DFT results

Ni3Ag2Cu2 (space group C2/m, no. 12)
functional: HSE12s
remark: doubtful: the cell isn't fully relaxed
magnetic moment per atom: 0.4 μB per atom

ordered Co2Si0.5Ge0.5 (space group Pmn21, no. 31)
functional: PET-OMat-S (machine-learned potential)
volume per atom: 11 A^3/atom

Tl2O2ClBr (space group Pmm2)
functional: HSE06+D3
average electron effective mass: 0.26 m0

In2Ga3AlAs6 (space group C222), -1.5% biaxial strain in the (001) plane
functional: HSE06 hybrid DFT
maximum distance from Al to its first-shell neighbors: 2.455 Å
out-of-plane strain normal to (001): 1.443 %

YNi2Ga (space group P63/mmc, no. 194)
functional: DFT (PBEsol)
volume per atom: 16 A^3/atom

GaAl5P4As2 (space group Cm, no. 8), (001) biaxial strain, ε = -2%
functional: DFT-LDA
average electron effective mass: 0.37 m0

orthorhombic perovskite magnesium metagermanate
functional: DFT (PBEsol)
enthalpy of formation: -2.2 eV per atom
measured: MgGeO3 (phase not stated): formation enthalpy -1208.3 kJ/mol (298 K)

Ge3Si4C3 (space group R3m, no. 160)
functional: DFT (PBEsol)
volume per atom: 14 A^3/atom

CdAl4Sb4Se (space group R3m), -2.4% uniaxial strain along [11-20]
functional: TASK
hole effective mass m_h* harmonically averaged over directions: 0.269 m0

Ru6Al5Ge (space group Cmmm)
functional: DFT (PBEsol)
enthalpy of formation: -0.6 eV per atom

PdS2Br6 (space group P-1, no. 2)
functional: optB88-vdW
remark: doubtful
hole effective mass m_h* harmonically averaged over directions: 1.347 m0

PbHgS2 (space group P21/m, no. 11)
functional: DFT-LDA
average electron effective mass: 0.15 m0

K2Ba2SbBi (space group P4mm, no. 99)
functional: DFT-LDA
volume per atom: 45 A^3/atom

V5CrMn6 (space group Immm, no. 71)
functional: MACE-MPA-0 (machine-learned potential)
remark: without LO-TO splitting
highest-frequency Γ mode without LO–TO splitting: 307 cm⁻¹

Sr2TeBr2 (space group R-3m, no. 166)
functional: rev-vdW-DF2
volume per atom: 37 A^3/atom

Mg6SnAl (space group P4/mmm, no. 123), cell parameters taken from Mg6GaAl
functional: LAK
electronic density of states near the Fermi level (within about 0.2 eV): 0.384 states/eV per atom